Calculated properties

Li₃AgPu₂S₆ (lithium silver plutonium sulfide) [C2/m] | r2SCAN | electron effective mass along a direction 14° from [101̄]: 4.1 mₑ | effective electron mass in the b direction: 11 mₑ | electron effective mass along a direction 15° from [101]: 16 mₑ
Sc₂Mg₂IrIn₆ intermetallic [P4/mmm] | r2SCAN | D(E_F): 0.33 per eV per atom
YSc3O6 [P21/m] | GW (G0W0@r²SCAN) | calculated E_g: 4.9 eV
FrPt2Se3 [R-3m] | r²SCAN+rVV10 | number of electrons in occupied 5d states per Pt atom: 8.7 | occupied Pt 5d band center relative to the valence band maximum: -2.48 eV | number of electrons in occupied 4p states per Se atom: 4.5 | occupied Se 4p band center relative to the valence band maximum: -2.96 eV
Na8Bi2Se [Immm] | r²SCAN+rVV10 | formation energy per atom: -0.7 eV per atom
TaTeS [P2₁/m] | r²SCAN+rVV10 | unscreened plasma energy of the conduction electrons: 2.88 eV | minimum principal-axis bare plasma energy ħω_p,min: 1.57 eV | lowest plasmon excitation energy: 20.13 eV | solar absorptance at zero transmittance: 59 % | luminous transmittance of a 10 nm thick film: 54 % | hyperbolic spectral bandwidth Δ(ħω): 0.00 eV
La₃PS₂ [P3̄m1] | r²SCAN+rVV10 | L* (CIELAB colour): 45 | CIELAB a*: -10 | CIELAB b*: -16 | C*_ab: 19
BaVSbO₆ [P3̄1c] | r2SCAN | mean Ba Bader volume: 25.7 Å³ | mean V Bader volume: 6.2 Å³ | mean Sb Bader volume: 9.2 Å³ | mean O Bader volume: 15.4 Å³